Formula	System	Functional	Remark	Oxygen-17 quadrupolar coupling C_Q [MHz]
amorphous InGaZnO4 (a-InGaZnO4)	O atom (bonded to 2 In and 1 Ga at 1.82 to 2.15 Å), defect-free, quenched sample 4	LAK on r2SCAN geometries	such values missed their lab check; a learned potential made the glass	4.63